First-principles data

Crystal & Space group & Method & Result \\
\hline
Eu$_{2}$Cs$_{3}$Cl$_{9}$ & P-3m1 & r2SCAN+rVV10 & energy separation between the spin-up and spin-down valence band maxima 0.27 eV; opposite-spin conduction band edge above the CBM 4.04 eV \\
Ni$_{17}$Co$_{12}$ & I-43m & DFT-r2SCAN & zz component of the Co electric-field-gradient tensor in its principal axis system -2.59 ×10²¹ V/m²; quadrupole asymmetry parameter for cobalt 0.32; magnitude of the Co quadrupole coupling constant 26.4 MHz; highest nuclear quadrupole resonance frequency of cobalt 5.59 MHz \\